Calculated properties

Measurements on SnTe (Fm-3m) find a zone-centre TO phonon of 3.2 meV (rock salt, 4 K). rock-salt SnTe in Fm-3m was studied in DFT-PBEsol (remark: without LO-TO splitting), where its highest Γ-point phonon frequency equals 35 cm^-1.
In experiments on ThSi2 (P6/mmm), the formation enthalpy is -174.1 kJ/mol (hexagonal, 298 K). Within DFT (LDA), AlB2-type ThSi$_2$ is found to have a ΔH$_f$ of -0.67 eV/atom.
PtNiGeSi in Pm (-0.75% uniaxial strain along [010]) was studied in DFT-PBE, where its computed E$_{gap}$ equals 0.00 eV.
Within GFN1-xTB (tight binding), Si$_3$Ge$_8$C in No. 6 is found to have an incompressibility of 82 GPa.
Ge$_3$C$_5$ in No. 215 was studied in HSEsol, where its computed E$_{gap}$ equals 1.98 eV.
Experiment gives unstrained In2S3 (β, I41/amd) a smallest direct gap of 2.03 eV (300 K, optical). Within HSE06@PBE, indium sulfide (In$_2$S$_3$) in No. 167 (+1.5% (11$\bar{2}$0) biaxial strain) is found to have a computed minimum direct energy gap of 1.505 eV.
Within bond-order (force field), Cd$_3$Se$_2$Te in No. 36 (uniaxial [100] strain of -2.4%) is found to have a strain-induced change in total energy of 1.758 meV/atom and a uniaxial stress σ (positive in tension) of -0.955 GPa.
NaLiIr2O4 in P2/m (-2.4% biaxial strain in the (010) plane) was studied in SevenNet-0 (machine-learned potential), where its strain-induced change in total energy equals 4.365 meV/atom and its avg. in-plane stress (+ = tension) equals -2.687 GPa.
Within r2SCAN+D3(BJ), CuBiSeCl2 in Cmcm (on the lattice of CuBiSCl2) is found to have a mean nearest-neighbour (NN) spacing of 2.580 Å and an average distance from the Se site to its 2 nearest neighbors of 2.283 Å.
the Al-Mn-Ni compound Al$_2$MnNi in No. 123 (-1.5% (100) biaxial strain) was studied in MACE-MPA-0 (machine-learned potential), where its strain-induced change in total energy equals 3.673 meV/atom and its avg. in-plane stress (+ = tension) equals -3.089 GPa.
Within PET-MAD-S 1.6 (machine-learned potential), PF$_4$I in No. 129 is found to have a mean atomic volume of 20.6 Å^3/atom.
epsilon-Ag$_3$Sn in No. 59 (+1.5% biaxial strain in (001), no Poisson relaxation) was studied in DFT-PBE, where its mean nearest-neighbour (NN) spacing equals 2.992 Å, its distance from tin to the closest atom in its first coordination shell equals 3.010 Å and its maximum first-shell Sn–neighbour separation r$_{max}$ equals 3.090 Å.